Within r2SCAN, a neutral Nb vacancy (site 2 of 2) in VNb2TaO8 [Cmm2] (24-atom cell) is found to have an average nearest-neighbor outward relaxation at the defect site of 0.210 Å and a greatest distance moved by any host atom of 0.400 Å. A neutral vacant tellurium site in Mo1 Se2 Te2 W1 [P-6m2, #187] (24-atom simulation cell) was studied in rev-vdW-DF2, where its average nearest-neighbor outward relaxation at the defect site equals -0.095 Å and its greatest distance moved by any host atom equals 0.126 Å.